r2SCAN gives interfacial diffusion of Co at the Ru(0001)/TiN(111) coincidence interface with N-terminated TiN (domain-matched at 16:13 surface unit cells, 13.9° twist, TiN carrying strains of 0.3% and 0.3%) (remark: this method missed its lab check; an idealized interface) an Em of the substitutional Co–Ru vacancy pair along [2-1-10] of 2.16 eV, an Em of the substitutional Co–Ru vacancy pair along [01-10] of 2.16 eV, an activation energy for migration of the Co interstitial or interstitialcy along [2-1-10] of 2.14 eV and an activation energy for migration of the Co interstitial or interstitialcy along [01-10] of 2.14 eV.